DFT results

MgMnNi₄ (#216)
functional: DFT-r2SCAN
formation enthalpy: -0.2 eV/atom

ScRu<sub>2</sub>GaC (Cmcm)
functional: DFT-r2SCAN
formation enthalpy: -0.4 eV/atom

Li2CuCdF6 (C2/c)
functional: r²SCAN+U
formation enthalpy: -2.5 eV/atom

La<sub>8</sub>FeCo<sub>2</sub> (C2/m)
functional: DFT-r2SCAN
formation enthalpy: 0.1 eV/atom